{"formula": "Mg2Au3Bi", "sg": "P4/mmm, #123", "case": "(110) surface plane, 9.4 Å thick film", "xc": "HSE06 hybrid DFT", "electron work function [eV]": 4.10}
{"formula": "Rh2AsSb", "sg": "P21/c, #14", "case": "(001) surface plane, 5.8 Å thick film", "xc": "r2SCAN+SOC", "electron work function [eV]": 4.80}
{"formula": "Sr2Ni3", "sg": "P-3m1, #164", "case": "(10-10) surface plane, 7.0 Å thick film", "xc": "DFT (PBEsol)", "electron work function [eV]": 2.96}
{"formula": "Mg2Pd3Sn", "sg": "P-3m1, #164", "case": "(10-10) surface plane, 11.7 Å thick film", "xc": "r2SCAN meta-GGA", "electron work function [eV]": 3.67}
{"formula": "Cs2BiF6", "sg": "P-3m1, #164", "case": "(10-10) surface plane, 11.2 Å thick film", "xc": "r2SCAN meta-GGA", "electron work function [eV]": 5.11}
{"formula": "MgCo4Sn6", "sg": "I-42m", "case": "(001) surface, 4.7 Å film", "xc": "r2SCAN meta-GGA", "electron work function [eV]": 4.67}
{"formula": "OsSbTe", "sg": "P21/c, #14", "case": "(010) surface plane, 9.8 Å thick film", "xc": "DFT (PBEsol)", "electron work function [eV]": 4.58}
{"formula": "Mg3La4Co2", "sg": "P2/m, #10", "case": "(110) surface plane, 13.2 Å thick film", "xc": "DFT (PBEsol)", "electron work function [eV]": 2.91}
{"formula": "Y5PtAu4", "sg": "P4/mmm, #123", "case": "(101) surface plane, 10.4 Å thick film", "xc": "MS-PBEl", "electron work function [eV]": 3.48}
{"formula": "Ta3Mo", "sg": "Pmma", "case": "(001) surface, 9.2 Å film", "xc": "DFT (PBEsol)", "electron work function [eV]": 4.88}
{"formula": "BaRh2In", "case": "film, in (10-10) orientation,, roughly 12 angstroms thick, using the ordered phase's crystallographic axes, outermost rhodium atoms replaced by copper", "xc": "DFT (PBEsol)", "electron work function [eV]": 3.40}
{"formula": "LuAgSn", "sg": "P63mc, #186", "case": "(10-10) surface plane, 8.0 Å thick film", "xc": "SOGGA", "electron work function [eV]": 4.44}